First-principles data

CoAg (R-3m), at 8 GPa
functional: EAM (force field)
volume: 13.6 Å³ per atom

La4GeAsTe2 (P2/m), under biaxial strain of -1% in the (010) plane
functional: HSE
computed band gap: 0.00 eV

Pb5SnSeTe5 (Cm)
functional: GGA-PBEsol
remark: doubtful
mean electron effective mass: 0.12 electron masses

Al4Ir6Rh3Ag3 (Cm)
functional: MACE-MPA-0 (machine-learned potential)
volume: 14.8 Å³ per atom